First-principles data

Q: What does r2SCAN+rVV10 give for CsTlCdBr₄ in P2₁/m?
A: The average volume per atom is 35.6 Å³ per atom.

Task: estimate the r2SCAN+rVV10 result for LiYBr₄ in P2/m.
Answer: effective electron mass in the b direction 0.46 m₀, electron mass 2° off the [101] direction 1.4 m₀ and [10−1]-direction electron mass 20 m₀

Q: What does r2SCAN shifted to the HSE06 gap give for K₂Li₂P₂O₇ in C2/c?
A: The direct optical absorption onset E_onset at 1 μm⁻¹ is 8.09 eV, the calculated E_onset − Eg is 0.99 eV, the direct optical absorption onset E_onset at 10 μm⁻¹ is 8.90 eV, the direct absorption coefficient at 589 nm is 0.00 per μm and the ideal PCE at 0.5 μm absorber thickness (direct transitions only) is 0.0 %.

Q: What does r²SCAN give for ZrMo₂Mn₉ in Cm?
A: The site-resolved magnetic moment (Zr) is -0.12 μB.

Q: What does r²SCAN give for LaNb₂Ge₂ in I4/mmm?
A: The ε″ (interband, 3 eV) is 20 and the ε″ (interband, 5 eV) is 9.1.

Q: What does r²SCAN give for Y₆C₂NS₃ in C2/m?
A: The elastic shear modulus is 82.6 GPa, the modulus of elasticity is 200 GPa, the Poisson ratio (ν) is 0.21, the density is 4.98 g/cm³, the modulus of hydrostatic compression is 116 GPa and the universal elastic anisotropy (AU) is 0.15.

Task: estimate the r²SCAN result for Ca₂LaGe₄ in Immm.
Answer: spectral position of the reflectivity minimum 630 nm and reflectance at the local minimum of the reflection spectrum 31 %

Q: What does r²SCAN give for CuIrO₄ in I4₁md?
A: The magnetic moment per atom is 0.00 Bohr magnetons per atom.

Q: What does r²SCAN give for Sr₄GaTaO₈ in Cmmm?
A: The band gap pressure coefficient is 4.2 meV/GPa, the calculated volume deformation potential of the band gap aV is -0.56 eV, the calculated derivative of the smallest direct gap with respect to ln V is -1.69 eV and the modulus of hydrostatic compression is 133 GPa.

Q: What does r²SCAN give for HfZrIr₄Zn₂ in P4/mmm?
A: The calculated band gap is 0.00 eV.

Q: What does r²SCAN give for Sc3PdN in Pm-3m?
A: The EFG Vzz (Sc) is -7.45 ×10²¹ V/m², the asymmetry parameter η of the Sc EFG tensor is 0.00, the absolute value of the nuclear quadrupole coupling constant of scandium is 39.6 MHz, the highest ν_NQR(Sc) is 8.49 MHz, the EFG Vzz (Pd) is 0.00 ×10²¹ V/m² and the EFG Vzz (N) is 0.00 ×10²¹ V/m².

Q: What does r2SCAN+rVV10 give for AuSnSe₄ in C2/m?
A: The occupied Se 4p band center relative to the Fermi level is -3.32 eV.

Q: What does r²SCAN give for OsOF₃ in P2₁2₁2₁?
A: The magnetic moment per atom is 0.00 Bohr magnetons per atom.

Q: What does r²SCAN give for Mg₂VRh₅B₂ in P4/mbm?
A: The average QTAIM atomic volume of Mg is 5.3 Å^3, the average QTAIM atomic volume of V is 9.6 Å^3, the average QTAIM atomic volume of Rh is 18.4 Å^3 and the average QTAIM atomic volume of B is 7.4 Å^3.

Task: estimate the r2SCAN+rVV10 result for Ba₂Ni in C2/m.
Answer: calculated band gap 0.00 eV

Q: What does r²SCAN give for CrMn₂Ru₃ in C2/c?
A: The number of 3d electrons per chromium atom in filled states is 5.0, the occupied Cr 3d band center relative to the Fermi level is -1.99 eV, the number of 3d electrons per manganese atom in filled states is 5.6, the occupied Mn 3d band center relative to the Fermi level is -2.93 eV, the number of 4d electrons per ruthenium atom in filled states is 7.4 and the occupied Ru 4d band center relative to the Fermi level is -2.80 eV.

Q: What does r²SCAN give for Y₂ScMgN in P4/mmm?
A: The elastic stiffness constant C11 is 149 GPa, the elastic stiffness constant C12 is 26.9 GPa, the elastic stiffness constant C13 is 58.4 GPa, the elastic stiffness constant C33 is 150 GPa, the elastic stiffness constant C44 is 71.9 GPa and the elastic stiffness constant C66 is 55.1 GPa.

Task: estimate the r²SCAN result for NaNiIO₆ in P312.
Answer: energy offset between the first and second valence bands 0.01 eV

Task: estimate the r2SCAN+rVV10 result for CsH₂I₃ in P-1.
Answer: average QTAIM atomic volume of Cs 41.2 Å^3, average QTAIM atomic volume of H 6.2 Å^3 and average QTAIM atomic volume of I 51.2 Å^3

Task: estimate the r²SCAN result for YSc₂Zr in Amm2.
Answer: ΔHf 0.09 eV atom⁻¹

Task: estimate the r²SCAN result for LaYMgGa in F-43m.
Answer: ε″ (interband, 0.5 eV) 9.3, ε″ (interband, 0.75 eV) 33, ε″ (interband, 1 eV) 32, ε″ (interband, 1.25 eV) 29, ε″ (interband, 1.5 eV) 29 and ε″ (interband, 2 eV) 26

Q: What does r²SCAN give for Y₂InO₄Br in Cmcm?
A: The nearest-neighbour In–O distance is 2.04 Å, the nearest-neighbour Y–O distance is 2.23 Å and the nearest-neighbour Y–Br distance is 3.09 Å.

Task: estimate the r²SCAN result for La9Rh4Ir2 in P-3c1.
Answer: average Bader charge of La 1.19 e, average Bader charge of Rh -1.71 e and average Bader charge of Ir -1.93 e

Task: estimate the r²SCAN result for Sc₈P₃Te₄Se in R-3m.
Answer: average interband ε₂ between 800 and 2500 nm 8.2